Calculated properties

We ran BEEF-vdW on trigonal InSnCu₂ [P3̄m1, trigonal] (P3̄m1 atomic arrangement with 75% mixed pairs) (remark: doubtful: it includes the strain energy of another functional's geometry) and found that its energy per atom referenced to the P3̄m1-ordered phase with 50% unlike pairs is -0.714 meV per atom.
We ran DFT-r2SCAN on orthorhombic TaCu₅ [Cmmm, orthorhombic] and found that its K0 is 172 GPa.
When Pb3O4 [Pbam] is calculated with HSEsol+SOC, the conduction-band effective mass is 0.45 mₑ.
When orthorhombic Tl₂O₂ClBr [Pmm2, orthorhombic] is calculated with HSE06+D3, the volume is 22.4 Å3/atom.
We ran MACE-MPA-0 (machine-learned potential) on orthorhombic V₆WPd [Cmmm, orthorhombic] and found that its volume is 13.9 Å3/atom.
When orthorhombic Ag₂HgGeS₄ [Pmn2₁, orthorhombic] (at the lattice parameters of Ag₂HgGeSe₄) is calculated with mBEEF, the lowest photon energy hν with α ≥ 10 μm⁻¹ is 2.021 eV, the spectral reflectance at 589 nm is 25.12 %, the index of refraction at 589 nm is 2.904, the imaginary part of the refractive index at 589 nm is 0.523, the index of refraction at 193 nm is 2.313 and the imaginary part of the refractive index at 193 nm is 1.353.
We ran PET-OMat-S (machine-learned potential) on orthorhombic Co₄Al₃Ge [Pmmm, orthorhombic] and found that its volume is 11.7 Å3/atom.
When trigonal Pb₂NiF₆ [P3̄m1, trigonal] is calculated with WC, the magnetization M is 0.22 μ_B/atom.
When tetragonal Li₂ZnSiTe₄ [I4̄, tetragonal] is calculated with DFT-r2SCAN, the calculated minimum direct band gap is 2.192 eV.
We ran r2SCAN+rVV10 on rhombohedral In₄Te₂SeS [R3m, rhombohedral] and found that its volume is 31.6 Å3/atom.
When tetragonal ScAsS₄ [I4̄, tetragonal] is calculated with DFT-r2SCAN (remark: doubtful: the cell is unstable against strain in DFT), the stiffness matrix element C11 is 24.34 GPa, the stiffness matrix element C12 is 12.11 GPa, the stiffness matrix element C13 is 10.58 GPa, the stiffness matrix element C33 is 13.46 GPa and the stiffness matrix element C44 is 9.60 GPa.
When orthorhombic LaLuSe₃ [Pnma, orthorhombic] is calculated with MACE-MPA-0+D3(BJ) (machine-learned potential), the minimum optical phonon frequency ω_min at the Γ point (imaginary modes negative) is 28.75 cm-1.
When Mg3S2Se [R3m] is calculated with DFT-r2SCAN, the E_form is -1.59 eV per atom.
We ran DFT-PBEsol on Ba5Ga5Sn [P-6m2] (+1.2% biaxial strain in the (0001) plane) and found that its volume is 30.2 Å3/atom.
We ran DFT-r2SCAN on trigonal MgCu₅S₅Se [P3m1, trigonal] (+0.75% biaxial strain parallel to (0001)) and found that its volume is 18.6 Å3/atom.
When cubic BaSrAgBi [F4̄3m, cubic] (+2% biaxial strain parallel to (111)) is calculated with PET-OMAD-S (machine-learned potential), the volume is 34.3 Å3/atom.